{"formula": "AgBiSBr2", "sg": "Cmcm", "xc": "r2SCAN", "magnetic moment [Bohr magnetons per atom]": 0.0}